First-principles data

amorphous In-Ga oxide (In:Ga = 3:1), In atom (neighbours O at 2.06, 2.08, 2.10, 2.16 and 2.32 Å; nearest metal In at 3.22 Å), defect-free, quenched sample 6 | LAK ΔSCF on r2SCAN geometries (remark: not checked against measurements; a learned potential made the glass) | core-level In 3d binding-energy shift (relative to its element's mean in the defect-free film): -0.22 eV
amorphous In-Ga-Zn-O (In:Ga:Zn = 4:1:1), In atom (neighbours O at 2.09, 2.09, 2.13, 2.15, 2.29 and 2.48 Å; nearest metal Zn at 2.98 Å; 3.23 Å from the defect) at interstitial H (charge +1; as a hydroxyl; nearest metals In at 2.7 Å, Zn at 2.7 Å, Zn at 2.8 Å, In at 2.8 Å and In at 2.9 Å) | r2SCAN ΔSCF (remark: not checked against measurements; a learned potential made the glass; without the cell's charged background, about 0.2 eV higher per unit of positive charge) | core-level In 3d binding-energy shift (relative to its element's mean in the defect-free film): -0.03 eV